First-principles data

Ca2Pt3Au3Al4 (space group #65) / GGA-PBEsol / arithmetic mean of the Voigt and Reuss shear moduli: 58.16 GPa / Young's modulus (Voigt–Reuss–Hill average): 151.0 GPa / highest Gamma-point phonon wavenumber of the calculated cell: 389.1 cm^-1 / Poisson's ratio (Voigt–Reuss–Hill average): 0.298 / v_L (polycrystal): 4.411 km/s / aggregate shear-wave velocity V_S: 2.367 km/s
Sc2PbSnO6 (space group R3) / SevenNet-l3i5 (machine-learned potential) / arithmetic mean of the Voigt and Reuss shear moduli: 54.19 GPa / Young's modulus (Voigt–Reuss–Hill average): 143.3 GPa / C11: 232.6 GPa / C12: 117.3 GPa / C13: 85.87 GPa / C33: 181.6 GPa